BaAu2SnSe4 [I222] by r²SCAN+rVV10 (remark: without LO-TO splitting) → highest phonon wavenumber at q = 0 (without LO–TO splitting) 233 1/cm
triclinic InPO4·H2O [P-1] by DFT-r2SCAN (remark: without LO-TO splitting) → highest phonon wavenumber at q = 0 (without LO–TO splitting) 3390 1/cm
rhombohedral Y3BiRu4O14 (yttrium bismuth ruthenium oxide) [R-3m] by PBEsol+U (remark: without LO-TO splitting) → highest phonon wavenumber at q = 0 (without LO–TO splitting) 706 1/cm
BaAgSb [P63/mmc] by r²SCAN+rVV10 (remark: without LO-TO splitting) → highest phonon wavenumber at q = 0 (without LO–TO splitting) 147 1/cm
monoclinic Ag2F5 (silver fluoride) [C2/m] by DFT-r2SCAN (remark: without LO-TO splitting) → highest phonon wavenumber at q = 0 (without LO–TO splitting) 594 1/cm
orthorhombic AgYBaTeSe2 [Cmcm] by r²SCAN+rVV10 (remark: has imaginary modes; without LO-TO splitting) → highest phonon wavenumber at q = 0 (without LO–TO splitting) 187 1/cm
monoclinic chromic iodide by r²SCAN+U+rVV10 (remark: without LO-TO splitting) → highest phonon wavenumber at q = 0 (without LO–TO splitting) 254 1/cm
DyPS4 [I41/acd] by DFT-r2SCAN (remark: without LO-TO splitting) → highest phonon wavenumber at q = 0 (without LO–TO splitting) 602 1/cm
monoclinic Na4Ag3Cl8 (sodium silver chloride) [C2/m] by DFT-r2SCAN (remark: has imaginary modes; without LO-TO splitting) → highest phonon wavenumber at q = 0 (without LO–TO splitting) 258 1/cm
cubic In7GeIrO8 [F-43m] by DFT-r2SCAN (remark: without LO-TO splitting) → highest phonon wavenumber at q = 0 (without LO–TO splitting) 708 1/cm
Ba2HoTaO6 [I4/m] by DFT-r2SCAN (remark: without LO-TO splitting) → highest phonon wavenumber at q = 0 (without LO–TO splitting) 822 1/cm
monoclinic Sm2OS2 [P21/c] by DFT-r2SCAN (remark: without LO-TO splitting) → highest phonon wavenumber at q = 0 (without LO–TO splitting) 505 1/cm
Tl2GeS3 [P-1] by r²SCAN+rVV10 (remark: without LO-TO splitting) → highest phonon wavenumber at q = 0 (without LO–TO splitting) 419 1/cm
trigonal Sn2Cr7Ga2Zn2Ba2O22 [P-3m1] by r²SCAN+U (remark: without LO-TO splitting) → highest phonon wavenumber at q = 0 (without LO–TO splitting) 754 1/cm
orthorhombic Na5V3F14 (sodium vanadium fluoride) [Cccm] by r²SCAN+U (remark: has imaginary modes; without LO-TO splitting) → highest phonon wavenumber at q = 0 (without LO–TO splitting) 623 1/cm
orthorhombic Cs2ZnH4 (cesium zinc hydride) [Pnma] by DFT-r2SCAN (remark: without LO-TO splitting) → highest phonon wavenumber at q = 0 (without LO–TO splitting) 1530 1/cm
hexagonal intermetallic GdV6Sn6 [P6/mmm] by DFT-r2SCAN (remark: without LO-TO splitting) → highest phonon wavenumber at q = 0 (without LO–TO splitting) 289 1/cm
CaP2O6 [P21/c] by DFT-r2SCAN (remark: without LO-TO splitting) → highest phonon wavenumber at q = 0 (without LO–TO splitting) 1313 1/cm
trigonal CaIr2O6 (calcium iridium oxide) [P-31m] by PBEsol+U (remark: without LO-TO splitting) → highest phonon wavenumber at q = 0 (without LO–TO splitting) 661 1/cm
zirconium sulfocarbide MAX phase [P63/mmc] by DFT-r2SCAN (remark: without LO-TO splitting) → highest phonon wavenumber at q = 0 (without LO–TO splitting) 567 1/cm
orthorhombic intermetallic SrPtIn [Pnma] by DFT-r2SCAN (remark: without LO-TO splitting) → highest phonon wavenumber at q = 0 (without LO–TO splitting) 154 1/cm
NdBr3 [Cmcm] by r²SCAN+rVV10 (remark: without LO-TO splitting) → highest phonon wavenumber at q = 0 (without LO–TO splitting) 172 1/cm
orthorhombic Au2BaSiTe4 [I222] by r²SCAN+rVV10 (remark: without LO-TO splitting) → highest phonon wavenumber at q = 0 (without LO–TO splitting) 353 1/cm
rhombohedral RbCeSe2 (rubidium cerium selenide) [R-3m] by r²SCAN+rVV10 (remark: without LO-TO splitting) → highest phonon wavenumber at q = 0 (without LO–TO splitting) 169 1/cm